According to MACE-MPA-0 (machine-learned potential), Ni3PdTl8 (#221) has a bulk modulus of 46 GPa.

At the PET-OMat-S (machine-learned potential) level, WPtNi2 (I-4m2) shows a bulk modulus of 252 GPa.